DFT results

| Formula | Space group | Functional | Density [g/cm³] | Energy above competing phases [meV/atom] | Cohesive energy [eV/atom] | States at Fermi level [per eV per atom] |
|---|---|---|---|---|---|---|
| MnFeCo<sub>2</sub>As<sub>2</sub> | P2<sub>1</sub>/m, No. 11 | DFT-PBE | 8.31 | 31 | 4.32 | 0.44 |